Simulation summary

- ordered CuInSe0.5S1.5(001) surface (space group C2): r²SCAN surface energy 0.5 J/m²